We ran transition-state theory on r2SCAN+rVV10 on the reaction O-Ta(NMe2)4* + H2S → O-Ta(NMe2)3(SH)* + HNMe2 (co-reactant's ligand exchange; following O-H* + Ta(NMe2)5 → O-Ta(NMe2)4* + HNMe2; the grafted Ta is bonded to one O of the surface) on α-cristobalite SiO2(101) with 4.9 single silanols per nm² (1.63 nm² cell) (remark: this method missed its lab check on barriers; a lower path may exist) and found that its log10 of the reaction rate per free site (s⁻¹) from the gas phase at 1 Torr and 300 °C is 4.7, its log10 of the reaction rate per free site (s⁻¹) from the gas phase at 1 Torr and 400 °C is 4.3, its log10(k/s⁻¹) from the adsorbed state at 100 °C is 10.8, its log10(k/s⁻¹) from the adsorbed state at 200 °C is 10.9, its log10(k/s⁻¹) from the adsorbed state at 300 °C is 11.0 and its log10(k/s⁻¹) from the adsorbed state at 400 °C is 11.0.